Computed values

Sn3Ge2 [P4/mbm], (100) surface, 4.0 Å film / DFT-PBEsol / work function Φ 4.49 eV